Simulation summary

The v<sub>Sc</sub>-N<sub>O</sub> associate in cubic Sc<sub>2</sub>O<sub>3</sub> (space group Ia-3, cubic) (q = +2, 6-fold coordinated Sc site, host Sc–O bond lengths 2.08–2.16 Å) was studied in r2SCAN (remark: such values missed their lab check, which had only other elements), where its initial-state ΔBE(Sc 2p) vs. defect-free crystal (single atom at r = 4.4 Å from defect center) equals 0.58 eV.